formula  system  method  remark  result
amorphous In-Ga-Zn oxide (In:Ga:Zn = 1:1:4)  O atom (bonded to 2 In and 2 Zn; 1.67 Å from the defect) at interstitial H (charge +1; as a hydroxyl; nearest metals Zn at 2.4 Å, Zn at 2.4 Å, Zn at 2.4 Å, Zn at 2.6 Å and In at 2.7 Å)  r2SCAN meta-GGA  such values missed their lab check; a learned potential made the glass; includes a lasting rearrangement of the glass  ¹⁷O quadrupole coupling C_Q (eQV_zz/h) -1.79 MHz; electric-field-gradient (EFG) asymmetry η 0.23
amorphous oxide with a metal composition of In:Ga:Zn = 1:4:1  O atom (bonded to 1 In and 2 Ga; 2.84 Å from the defect) at interstitial H (charge -1; as a hydroxyl; nearest metals Ga at 2.3 Å, Ga at 2.5 Å, Ga at 2.5 Å, Ga at 2.9 Å and In at 3.3 Å)  LAK on r2SCAN geometries  such values missed their lab check; a learned potential made the glass; metals trap two of the electrons, and in HSE06 such forms are almost never as stable as charge +1; includes a lasting rearrangement of the glass  ¹⁷O quadrupole coupling C_Q (eQV_zz/h) 6.10 MHz
amorphous In-Ga-Zn oxide (In:Ga:Zn = 1:2:1)  O atom (bonded to 1 Ga and 3 Zn at 1.90 to 2.06 Å), defect-free, quenched sample 7  HSE06 on r2SCAN geometries  such values missed their lab check; a learned potential made the glass  ¹⁷O quadrupole coupling C_Q (eQV_zz/h) 2.34 MHz
amorphous InGaZnO4 of low density (5.24 g/cm³)  O atom (bonded to 1 In and 2 Zn; to 2 In and 1 Zn without the defect; 2.63 Å from the defect) at an O vacancy with one H 2.3 Å away (charge +1; as H on metal; the missing O was bonded to 1 In, 1 Ga and 1 Zn; the metals nearest to the vacant site are In at 2.1 Å, Zn at 2.4 Å, Ga at 3.3 Å, In at 3.5 Å and Zn at 3.7 Å)  r2SCAN meta-GGA  such values missed their lab check; a learned potential made the glass; includes a lasting rearrangement of the glass; the sign means little, as η is near 1  ¹⁷O quadrupole coupling C_Q (eQV_zz/h) 4.19 MHz; electric-field-gradient (EFG) asymmetry η 0.99
amorphous In-Ga mixed oxide with a molar In-to-Ga ratio of 3:1  O atom (bonded to 4 In at 2.07 to 2.29 Å), defect-free, melt-quenched sample 8  r2SCAN meta-GGA  such values missed their lab check; a learned potential made the glass  ¹⁷O quadrupole coupling C_Q (eQV_zz/h) 2.16 MHz; electric-field-gradient (EFG) asymmetry η 0.31
amorphous In-Ga-Zn oxide (In:Ga:Zn = 1:3:6)  O atom (bonded to 1 In, 1 Ga and 2 Zn; 3.07 Å from the defect) at an O vacancy holding one H (charge -1; as H on metal; the missing O was bonded to 1 Ga and 2 Zn; nearest metals Ga at 1.8 Å, Zn at 1.9 Å, Zn at 2.5 Å, Ga at 2.9 Å and Zn at 3.4 Å)  r2SCAN meta-GGA  such values missed their lab check; a learned potential made the glass; it may ionize in a larger cell; metals trap two of the electrons, and in HSE06 such forms are almost never as stable as charge +1  ¹⁷O quadrupole coupling C_Q (eQV_zz/h) -1.73 MHz; electric-field-gradient (EFG) asymmetry η 0.71
amorphous In-Ga-Zn oxide (In:Ga:Zn = 2:3:1)  O atom (bonded to 2 In and 1 Ga; 3.05 Å from the defect) at an O vacancy (charge +2; the missing O was bonded to 3 In; nearest metals In at 2.2 Å, In at 2.4 Å, In at 2.7 Å, Ga at 2.8 Å and Zn at 3.3 Å)  HSE06 on r2SCAN geometries  such values missed their lab check; a learned potential made the glass  ¹⁷O quadrupole coupling C_Q (eQV_zz/h) 6.69 MHz
amorphous oxide with a metal composition of In:Ga:Zn = 4:1:1  O atom (bonded to 4 In; 3.11 Å from the defect) at an O vacancy (charge 0; the missing O was bonded to 4 In; nearest metals In at 1.8 Å, In at 2.1 Å, In at 2.2 Å, In at 2.8 Å and In at 3.5 Å)  HSE06 on r2SCAN geometries  such values missed their lab check; a learned potential made the glass; includes a lasting rearrangement of the glass  ¹⁷O quadrupole coupling C_Q (eQV_zz/h) -1.32 MHz
amorphous In-Ga mixed oxide with a molar In-to-Ga ratio of 1:5  O atom (bonded to 3 Ga; 2.58 Å from the defect) at interstitial H (charge -1; as H on metal; nearest metals In at 1.8 Å, Ga at 2.5 Å, Ga at 2.7 Å, Ga at 2.9 Å and Ga at 3.0 Å)  HSE06 on r2SCAN geometries  such values missed their lab check; a learned potential made the glass; usually not the lowest form at this charge  ¹⁷O quadrupole coupling C_Q (eQV_zz/h) 6.59 MHz
amorphous In-Zn mixed oxide with a molar In-to-Zn ratio of 1:3  O atom (bonded to 3 In and 1 Zn; 3.50 Å from the defect) at an O vacancy holding one H (charge -1; as H on metal; the missing O was bonded to 3 In and 1 Zn; nearest metals In at 1.6 Å, In at 2.0 Å, Zn at 2.3 Å, In at 2.7 Å and In at 3.6 Å)  r2SCAN meta-GGA  such values missed their lab check; a learned potential made the glass; it may ionize in a larger cell; metals trap two of the electrons, and in HSE06 such forms are almost never as stable as charge +1  ¹⁷O quadrupole coupling C_Q (eQV_zz/h) -1.89 MHz; electric-field-gradient (EFG) asymmetry η 0.51
amorphous In-Zn mixed oxide with a molar In-to-Zn ratio of 1:5  O atom (bonded to 4 Zn; 3.76 Å from the defect) at an O vacancy (charge +2; the missing O was bonded to 4 Zn; nearest metals Zn at 2.1 Å, Zn at 2.4 Å, Zn at 2.5 Å, Zn at 3.1 Å and Zn at 3.2 Å)  HSE06 on r2SCAN geometries  such values missed their lab check; a learned potential made the glass; includes a lasting rearrangement of the glass  ¹⁷O quadrupole coupling C_Q (eQV_zz/h) -2.62 MHz
amorphous In-Ga mixed oxide with a molar In-to-Ga ratio of 2:1  O atom (bonded to 3 In; 3.11 Å from the defect) at an O vacancy holding two H (charge +2; as one H on metal and a hydroxyl; the missing O was bonded to 2 In and 1 Ga; nearest metals Ga at 1.9 Å, In at 2.2 Å, In at 2.2 Å, In at 3.4 Å and In at 3.7 Å)  LAK on r2SCAN geometries  such values missed their lab check; a learned potential made the glass  ¹⁷O quadrupole coupling C_Q (eQV_zz/h) 3.09 MHz
amorphous oxide with a metal composition of In:Ga:Zn = 5:1:6  O atom (bonded to 5 In; to 3 In without the defect; 2.55 Å from the defect) at an O vacancy with one H 2.4 Å away (charge -1; as H on metal; the missing O was bonded to 1 In and 2 Zn; the metals nearest to the vacant site are Zn at 1.5 Å, Zn at 1.6 Å, In at 2.4 Å, Zn at 2.8 Å and Zn at 2.9 Å)  r2SCAN meta-GGA  such values missed their lab check; a learned potential made the glass; it may ionize in a larger cell; metals trap two of the electrons, and in HSE06 such forms are almost never as stable as charge +1  ¹⁷O quadrupole coupling C_Q (eQV_zz/h) 1.51 MHz; electric-field-gradient (EFG) asymmetry η 0.54
amorphous oxide with a metal composition of In:Ga:Zn = 5:1:3  O atom (bonded to 4 In at 2.09 to 2.29 Å) (the lower in coupling of 2 such), defect-free, melt-quenched sample 6  r2SCAN meta-GGA  such values missed their lab check; a learned potential made the glass  ¹⁷O quadrupole coupling C_Q (eQV_zz/h) 1.56 MHz; electric-field-gradient (EFG) asymmetry η 0.43
amorphous In2O3  O atom (bonded to 4 In; 2.59 Å from the defect) at an O vacancy holding two H (charge 0; as two H on metals; the missing O was bonded to 4 In; nearest metals In at 2.1 Å, In at 2.2 Å, In at 2.4 Å, In at 2.9 Å and In at 3.9 Å)  r2SCAN meta-GGA  such values missed their lab check; a learned potential made the glass  ¹⁷O quadrupole coupling C_Q (eQV_zz/h) 2.53 MHz; electric-field-gradient (EFG) asymmetry η 0.30
amorphous Ga-Zn oxide (Ga:Zn = 5:1)  O atom (bonded to 3 Ga; 2.59 Å from the defect) at interstitial H (charge -1; as H on metal; nearest metals Ga at 1.7 Å, Zn at 1.7 Å, Ga at 3.0 Å, Ga at 3.1 Å and Ga at 3.2 Å)  HSE06 on r2SCAN geometries  such values missed their lab check; a learned potential made the glass; usually not the lowest form at this charge; includes a lasting rearrangement of the glass  ¹⁷O quadrupole coupling C_Q (eQV_zz/h) -3.10 MHz
amorphous In-Ga oxide (In:Ga = 1:2)  O atom (bonded to 1 In and 2 Ga; 3.29 Å from the defect) at interstitial H (charge -1; as a hydroxyl; nearest metals Ga at 2.4 Å, In at 2.8 Å, Ga at 2.9 Å, Ga at 3.1 Å and Ga at 3.4 Å)  HSE06 on r2SCAN geometries  such values missed their lab check; a learned potential made the glass; metals trap two of the electrons, and in HSE06 such forms are almost never as stable as charge +1  ¹⁷O quadrupole coupling C_Q (eQV_zz/h) 5.44 MHz
amorphous oxide with a metal composition of In:Ga:Zn = 3:1:1  O atom (bonded to 3 In at 2.08 to 2.26 Å), defect-free, melt-quenched sample 5  HSE06 on r2SCAN geometries  such values missed their lab check; a learned potential made the glass  ¹⁷O quadrupole coupling C_Q (eQV_zz/h) -4.24 MHz
amorphous oxide with a metal composition of In:Ga:Zn = 2:1:3  O atom (bonded to 4 Zn at 1.90 to 1.99 Å), defect-free, melt-quenched sample 7  r2SCAN meta-GGA  such values missed their lab check; a learned potential made the glass  ¹⁷O quadrupole coupling C_Q (eQV_zz/h) 1.65 MHz; electric-field-gradient (EFG) asymmetry η 0.45
amorphous In-Zn mixed oxide with a molar In-to-Zn ratio of 1:2  O atom (bonded to 4 Zn at 1.91 to 1.97 Å), defect-free, melt-quenched sample 3  r2SCAN meta-GGA  such values missed their lab check; a learned potential made the glass  ¹⁷O quadrupole coupling C_Q (eQV_zz/h) -1.76 MHz; electric-field-gradient (EFG) asymmetry η 0.74
amorphous Ga-Zn mixed oxide with a molar Ga-to-Zn ratio of 1:2  O atom (bonded to 1 Ga and 3 Zn; 3.29 Å from the defect) at interstitial H (charge +1; as a hydroxyl; nearest metals Zn at 2.3 Å, Zn at 2.4 Å, Ga at 2.5 Å, Zn at 2.5 Å and Zn at 2.5 Å)  r2SCAN meta-GGA  such values missed their lab check; a learned potential made the glass  ¹⁷O quadrupole coupling C_Q (eQV_zz/h) -2.64 MHz; electric-field-gradient (EFG) asymmetry η 0.22
amorphous In-Ga-Zn oxide (In:Ga:Zn = 10:1:1)  O atom (bonded to 3 In and 1 Zn; 3.48 Å from the defect) at interstitial H (charge -1; as a hydroxyl; nearest metals Ga at 2.4 Å, In at 2.6 Å, In at 2.7 Å, In at 2.7 Å and In at 3.2 Å)  LAK on r2SCAN geometries  such values missed their lab check; a learned potential made the glass; metals trap two of the electrons, and in HSE06 such forms are almost never as stable as charge +1; includes a lasting rearrangement of the glass  ¹⁷O quadrupole coupling C_Q (eQV_zz/h) 2.52 MHz
amorphous oxide with a metal composition of In:Ga:Zn = 2:1:1  O atom (bonded to 3 In and 1 Ga; 3.41 Å from the defect) at interstitial H (charge -1; as H on metal; nearest metals In at 1.8 Å, In at 1.9 Å, Zn at 2.7 Å, Zn at 3.0 Å and In at 3.2 Å)  LAK on r2SCAN geometries  such values missed their lab check; a learned potential made the glass; usually not the lowest form at this charge  ¹⁷O quadrupole coupling C_Q (eQV_zz/h) 1.81 MHz
amorphous Ga-Zn mixed oxide with a molar Ga-to-Zn ratio of 2:1  O atom (bonded to 1 Ga and 3 Zn; 3.72 Å from the defect) at interstitial H (charge -1; as H on metal; nearest metals Ga at 1.6 Å, Zn at 1.8 Å, Ga at 3.0 Å, Ga at 3.1 Å and Ga at 3.2 Å)  HSE06 on r2SCAN geometries  such values missed their lab check; a learned potential made the glass; usually not the lowest form at this charge; includes a lasting rearrangement of the glass; the sign means little, as η is near 1  ¹⁷O quadrupole coupling C_Q (eQV_zz/h) -3.32 MHz